First-principles data

Al8Cu (I4/mmm), biaxial ε_∥ = -1%, (001) plane
functional: r2SCAN+rVV10
density of states within about 0.2 eV of the Fermi energy: 0.302 states/eV per atom
E_strained − E_unstrained: 2.350 meV/atom
mean in-plane stress σ_∥ (positive = tensile): -2.319 GPa

CrMo2W2N5 (P3m1)
functional: DFT (LDA)
density of states within about 0.2 eV of the Fermi energy: 0.641 states/eV per atom